Calculated properties

interstitial O in amorphous In-Ga oxide (In:Ga = 3:1), at a site where it rests at charge 0 as a peroxide ion, with O bonded to Ga at 2.04 Å, In at 2.14 Å, and O bonded to In at 2.16 Å, In at 2.32 Å, In at 2.40 Å, Fermi level at the conduction band minimum, against ½O2 by HSE06 (relaxed in HSE06) (remark: a learned potential made the glass; not checked against measurements, and a related check on crystals missed; one site in one model; includes a lasting rearrangement of the glass) => charged-state formation energy (q = -1) 0.96 eV, charged-state formation energy (q = -2) -0.11 eV
low quartz (SiO2), K_i-Al_Si associate, in its lowest form at each charge by DFT-HSE06 (remark: the supercell may bias an open shell's anisotropy; depends on the cell's size; not checked against measurements) => gradient of formation energy against tensile biaxial strain, (001) plane, charge +1, p-type limit (EF at VBM) -186 meV/%, strain derivative of the defect formation energy for uniaxial stress along [100] (tensile strain positive), charge state +1, EF at the VBM, minimum over defect orientations -122 meV/%, maximum strain derivative of the defect formation energy over orientations, uniaxial tension along [100], charge state +1, Fermi level at the VBM -33 meV/%
AlN, Y_Al, charge +1, spin 1/2, about Cs symmetry, nucleus: N with 3 Al at 1.91 to 1.96 Å and 1 Y at 2.21 Å, with the most spin by DFT-HSE06 => p-projected spin magnetization within the atom's PAW sphere 0.451 electrons
loss of one F atom from adsorbed IrF6 to the Ir(211) surface, leaving IrF5* and F*, at an aluminum precoverage of 3.7 atoms per nm², 1.09 nm² cell by harmonic transition-state theory on optB88-vdW//rev-vdW-DF2 (remark: the same calculation in rev-vdW-DF2 missed its lab check on clean surfaces' barriers; the surface itself rearranges; it may split as it lands; may be too fast, as any rise to the separated fragments isn't counted) => log10 k_fwd (s⁻¹) at 200 °C 12.4, log10 k_fwd (s⁻¹) at 300 °C 12.4, log10 k_fwd (s⁻¹) at 400 °C 12.5
one O atom on free-standing graphene with a divacancy whose 4 rim atoms are replaced by O by RPBE-D3(0) on r2SCAN+rVV10 geometries (remark: r2SCAN+rVV10 missed the one such barrier measured; bonds of the sheet break open; changing places with one of the sheet's atoms may be far easier; changing places with one of the sheet's atoms is probably far easier; partly strain, at r2SCAN+rVV10's lattice constant) => TS energy for crossing the sheet (free-atom reference) -2.21 eV, transition-state energy for crossing the sheet vs. ½ O2 0.68 eV, energy relative to an adatom on the pristine sheet, at the transition state for passing through -0.39 eV
substitutional Re on the Ni site in amorphous Ni50Zr50, mean over sites by PBEsol on r2SCAN geometries (remark: not checked against measurements; a learned potential made the glass; only 1 site gave a value; sites were chosen for an easy hop of the host's atom) => Eb(solute–V_Ni), neighbouring pair, positive for attraction -0.22 eV, hopping barrier to a neighbouring vacant Ni site 0.66 eV
Mn substituting for Al at the coincidence interface of Al3Sc(111) with Ti(0001), one solute atom per 0.87 nm², matched at 1:4 surface cells, rotated by 0°, Ti strained by -1.6% and -1.6% by DFT-r2SCAN (remark: not checked against measurements; an idealized interface, with no sites tried inside the Ti; the conductor would break within itself first) => free surface segregation energy, bulk Al3Sc substitutional site → Al3Sc fracture surface (negative when surface-bound) 0.22 eV
monoclinic HfO2 (P21/c), Si on Hf's site next to Si on Hf's site, charge +1, spin 1/2, about C1 symmetry, nucleus: Hf with 7 O at 2.03 to 2.27 Å, 3.39 Å from the atom with the most spin by DFT-HSE06 (remark: the isotropic part lacks core polarization) => isotropic hyperfine coupling constant of ¹⁷⁷Hf -7.66 MHz, ¹⁷⁷Hf dipolar HFC A_dip (A∥ = A_iso + 2A_dip) 0.74 MHz
MgF2 (110), ligand transfer F* + SiCl3(CH3) → Cl* + SiFCl2(CH3), which hands Cl to a top Mg atom (originally bonded to 5 F), 1.58 nm² cell by HSE06-D3(BJ)//r2SCAN+rVV10 (remark: not checked against measurements) => pre-reaction adsorption energy, negative for a bound state -1.01 eV, E(adsorbed products) − E(separated reactants) -0.74 eV
interfacial Mo in the Cu(111)/Ta-TaN(0001) coincidence interface (Ta-terminated TaN, WC structure type), substituting on the most compressed Cu site, one solute atom per 0.66 nm², matched at 4:3 surface cells, rotated by 30°, TaN strained by -0.6% and -0.6% by DFT-r2SCAN (remark: not checked against measurements; an idealized interface, with no sites tried inside the TaN) => E_seg relative to a substitutional site in bulk Cu (negative if bound) -0.27 eV
β-ZrF4(100) decorated with a single ZrF4 unit, ligand transfer F* + SOCl2 → Cl* + SOFCl, which hands Cl to the added Zr atom (originally bonded to 6 F), 1.54 nm² cell by ωB97M-V//r2SCAN+rVV10 (remark: not checked against measurements) => pre-reaction adsorption energy, negative for a bound state -1.11 eV, energy of reaction between the separated reactants and the separated products 0.14 eV, E(adsorbed products) − E(separated reactants) -0.24 eV, E_des of the gaseous product 0.38 eV
aqueous-phase reaction of OH⁻ with GeH2(GeH3)-GeH3 (Ge cluster model) that breaks the Ge-Ge bond, 2 further explicit waters, etchant at 1 mol/L, direct path with no adduct by LC-ωPBE-D3(BJ)/SMD//B3LYP-D4 (remark: this method missed its lab check; the change with temperature is unreliable; ωB97M-V's barriers for Ge and SiGe are far above those from measured etch rates) => log10 of the Eyring rate constant per bond (s⁻¹) at 80 °C and 1 M etchant -3.7
single Au adatom on a free-standing WSe2 (2H) monolayer at 2% biaxial compression by rev-vdW-DF2 (remark: its spin or shape changed in this method; not checked against measurements) => binding energy of the free neutral atom to the sheet (positive if bound) 0.86 eV
T-phase (P4mm) PbTiO3 (001) layer between two grounded Pt (001) contacts, 17 cation planes thick, ending in PbO, fcc Pt strained to fit the film, abrupt single-domain model, with Ba in place of all the outermost cations at its top interface, at the top electrode by TASK on r2SCAN+rVV10 geometries (remark: the same calculation in r2SCAN+rVV10 missed its lab check; carriers spilled into the film in r2SCAN+rVV10, so barriers and fields reflect a pinned band edge, not the interface; includes any change in the interface's bonding) => change in electron barrier height on polarisation reversal (pointing away from the electrode minus towards it) 1.88 eV
α-Al2O3, Zr_Al-Zr_Al associate, charge +1, spin 1/2, about D3 symmetry, nucleus: Al with 6 O at 1.81 to 2.00 Å, 2.93 Å from the atom with the most spin, mean of 6 alike by DFT-HSE06 (remark: the isotropic part lacks core polarization) => ²⁷Al isotropic hyperfine coupling constant 2.98 MHz, b(²⁷Al) = (A∥ − A_iso)/2 0.40 MHz
gaseous COS, name: carbonyl sulfide by binary-encounter-Bethe (BEB) theory on G0W0 levels//ωB97X-D3(BJ) (remark: not checked against measurements) => electron-impact total ionization cross section (TICS) at 100 eV 6.09 Å², electron-impact total ionization cross section (TICS) at 200 eV 4.92 Å², electron-impact total ionization cross section (TICS) at 500 eV 2.93 Å², electron-impact total ionization cross section (TICS) at 1000 eV 1.79 Å²